Computed values

| crystal | symmetry | case | theory | remark | result |
|---|---|---|---|---|---|
| SnPt4Zr4GeSi2 | Pm, monoclinic | - | PET-MAD-S 1.6 (machine-learned potential) | - | average volume per atom 20 Å³ per atom |
| Al2Ti | Pmmn, orthorhombic | neutral interstitial H, 24-atom supercell, Al-rich conditions | DFT (LDA) | doubtful: it includes the strain energy of another functional's geometry | formation enthalpy -0.9 eV |
| Hg2Cd3SeTe4 | Imm2, orthorhombic | - | MACE-MPA-0 (machine-learned potential) | - | average volume per atom 36 Å³ per atom |
| ZrHf3N4 | P-6m2, hexagonal | neutral vacant Hf site (site 2 of 2), 32 atoms per supercell, pure elements as reference | PET-MAD-S 1.6 (machine-learned potential) | - | formation enthalpy 3.6 eV |